First-principles data

ordered Sc0.75Al0.25N in P4/mmm, no. 123, uniaxially strained by -1.2% along [110] by DFT (PBEsol) (remark: without LO-TO splitting) → highest zone-center phonon 737 cm⁻¹
CrCd2O4 in Fmmm, no. 69 by DFT (PBEsol) (remark: not the ground state) → computed band gap 0.00 eV